First-principles data

Compound  Symmetry  System  Method  Result
rhombohedral BiFeO3  R3c  neutral Bi vacancy, 30-atom cell, from the pure elements  GGA-PBEsol  defect formation enthalpy ΔH$_{f}$ 3.41 eV
ordered Sc$_{0.5}$In$_{0.25}$Al$_{0.25}$N  P3m1  (11-20) facet, 5.2 Å thick layer  PET-OMAD-S+D3(BJ) (machine-learned potential)  surface energy per unit area 1.96 J m-2